## ZrSnSe4 [P2/m]
optB88-vdW results
E_form: -0.8 eV atom⁻¹

## hexagonal Gd2O3 [P-3m1]
GGA-PBEsol results
E_form: -3.6 eV atom⁻¹
observed: Gd2O3 (Ia-3): formation enthalpy = -1820 kJ/mol